DFT results

[DFT (PBEsol)] YScAl2N4 (C2/m, No. 12), +1.2% biaxial strain in the (010) plane (remark: without LO-TO splitting): top zone-centre optical mode = 655 cm⁻¹
[DFT (PBEsol)] Li2ClI (I-42d), -1.5% biaxial strain in the (001) plane (remark: without LO-TO splitting): top zone-centre optical mode = 394 cm⁻¹
[LAK] PbSe (R3m, No. 160): calculated band-gap energy = 1.75 eV [lab value: PbSe (Fm-3m): band gap = 0.27 eV (approximate)]
[vdW-DF2] CdInSbS (R3m, No. 160): calculated band-gap energy = 0.00 eV